Simulation summary

DFT-r2SCAN run on HfTiNbSi₆ (No. 8), neutral vacancy on the silicon sublattice (V_Si) (next to 4 Hf, 4 Si and 1 Ti), supercell size: 36 atoms finished: electronic density of states near the Fermi level (within about 0.4 eV) = 0.543 states/eV per atom
MGGAC run on Ta₃Co (No. 223) finished: electronic density of states near the Fermi level (within about 0.4 eV) = 0.671 states/eV per atom
DFT-HSE06 run on Ge₄S₂SeTe (No. 160), (112̄0) facet, film 9.8 angstroms in thickness finished: mean nearest-neighbor separation = 2.441 Å, film thickness (nucleus to nucleus) = 8.323 Å, minimum interatomic distance = 2.231 Å
r2SCAN+D3(BJ) run on D022 NbAl3 (I4/mmm), Cd substituting for Al (site 2 of 2), 1 in 27 (remark: doubtful: it includes the strain energy of another functional's geometry) finished: ΔE_sub = 1.3 eV
r2SCAN+D3(BJ) run on ZrPtSe₂Te₂ (No. 8), isolated sheet, 2L finished: energy of cleavage = 0.4 J m-2
DFT-HSE06 run on In₃Ga₂AlN₆ (No. 146), silicon substitutional on gallium (Si_Ga) (site 1 of 2), 1 out of 4 finished: theoretical largest gap near EF = 1.280 eV, theoretical E_LUMO − E_HOMO = 0.000 eV
DFT-HSE06 run on Sc2Pt5Zn (Pbam), (100) surface, 13.9 Å film (remark: doubtful: it includes the strain energy of another functional's geometry) finished: E_surf = 2.1 J m-2
DFT-PBEsol run on Au₆Ag (No. 123), zinc substitutional on silver (Zn_Ag), 1 out of 4 finished: electronic density of states near the Fermi level (within about 0.4 eV) = 0.258 states/eV per atom